PBEsol on HSE06+D3(BJ) geometries run on a-HfO₂ on monolayer WS₂, O vacancy (charge 0; 5.2 Å into the amorphous HfO2 from the interface; nearest its centre are Hf at 2.0 Å, Hf at 2.1 Å and Hf at 2.2 Å) in a stack (remark: atoms' shifts narrowly missed their lab check; one small model of the interface) finished: Hf 4f ΔBE due to the defect (initial state, single atom, r = 2.0 Å from the defect centre) = -0.24 eV, Hf 4f ΔBE due to the defect (initial state, single atom, r = 2.1 Å from the defect centre) = -0.24 eV, Hf 4f ΔBE due to the defect (initial state, single atom, r = 2.2 Å from the defect centre) = -0.12 eV, Hf 4f ΔBE due to the defect (initial state, single atom, r = 2.3 Å from the defect centre) = -0.21 eV, O 1s ΔBE due to the defect (initial state, single atom, r = 2.3 Å from the defect centre) = 0.16 eV, initial-state ΔBE(O 1s) due to the defect (avg. of 2 atoms, 2.5 Å from defect center) = 0.14 eV